Simulation summary

r2SCAN-D4//ωB97X-D3(BJ) run on electron-impact dissociative attachment of PtF2 gas forming PtF and F⁻ (remark: not checked against measurements) finished: thermochemical onset at 0 K = 1.81 eV